Q: What does DFT-r2SCAN give for MoPt2-type Ni<sub>2</sub>V?
A: The density of states within about 0.2 eV of the Fermi level is 0.813 states/eV per atom and the mean Fermi velocity is 3.653 10⁵ m/s.